First-principles data

compound & case & method & remark & +2/+1 trap level above the valence band edge of amorphous InGaZnO$_{4}$ [eV] \\
\hline
missing O atom near the interface of amorphous SiO$_{2}$ with amorphous InGaZnO$_{4}$, atomistic model 2 & within a-SiO$_{2}$, 4.4 Å beyond interface 1, first shell of 2 Si & HISS & one site in one model; a metastable level in HSE06; a nearby site is lower; a lower state of another sort isn't counted; not converged with the cell's size; the same calculation in HSE06 missed its lab check & 2.85 \\